| Compound | Symmetry | Method | Volumetric mass density [g/cc] | Energy relative to competing phases [meV/atom] | Cohesive energy E_c [eV atom⁻¹] | measured |
|---|---|---|---|---|---|---|
| NaH2PO4 | Fdd2 | r2SCAN | 2.52 | 6 | 4.48 | NaH2PO4 (P21/c): density 2.36 g/cm³ |
| Ruddlesden-Popper Sr2ZrO4 | I4/mmm | r2SCAN | 5.07 | 34 | 6.33 | - |